According to r2SCAN+U, the LiNiMnRuO6 (10-17) surface (R3, #146) (remark: may be polar) has a surface energy γ of 1.09 J/m2.
At the HSE06 level, KTlBiF6 (P21/c, #14) shows a computed band-gap energy of 2.63 eV.